{"compound": "BaFe4O12Sb2", "space_group": "I4/m", "method": "hybrid DFT (HSE06)", "sizes of the largest moments within atomic spheres (Fe) [μB]": 3.99}